DFT results

A Sn-on-Ga substitution (9-fold site) in SrAu6Ga4 in P-6m2, hexagonal (1 in every 12 substituted) was studied in r2SCAN+SOC, where its density of states within about 0.4 eV of the Fermi level equals 0.315 states/eV per atom.
Within r2SCAN+rVV10, a (111)-oriented Ni2As surface in Fm-3m, cubic (thickness t = 12.5 Å) is found to have a work function of 4.87 eV.
Cr2CoB2 in P4/mbm was studied in PBEsol+DMFT, where its largest lasting moment of a d shell in the paramagnet equals 0.536 μB and its largest instantaneous moment of a d shell equals 1.950 μB.
a (110)-oriented Ru2IrSi3 surface in P4/mmm, tetragonal (thickness t = 8.3 Å) was studied in HSEsol, where its work function equals 5.05 eV.
A neutral vacant K site in KBi2SbO6 in R3, rhombohedral (40 atoms/cell) was studied in DD-r2SCANH, where its calculated widest gap near the Fermi level equals 2.527 eV, its calculated gap between filled and empty levels equals 1.735 eV, its net spin moment of the cell equals 1 μB and its largest spin moment on one atom equals 0.182 μB.
A neutral vacant O site (site 3 of 4) in HfTiGe2O8 in P2, monoclinic (24 atoms/cell) was studied in HSE, where its calculated widest gap near the Fermi level equals 3.198 eV and its calculated gap between filled and empty levels equals 3.198 eV.
a (10-10)-oriented Zr3CoAl3Sn2 surface in P-62m, hexagonal (thickness t = 18.1 Å) was studied in r²SCAN, where its mean distance to the nearest neighbour equals 2.610 Å, its distance between the film's outermost nuclei equals 16.54 Å and its shortest distance between two atoms equals 2.463 Å.
Within HSE, a (110)-oriented WIr2Al surface in P4/mmm, tetragonal (thickness t = 8.0 Å) is found to have a density of states within about 0.2 eV of the Fermi level of 0.464 states/eV per atom.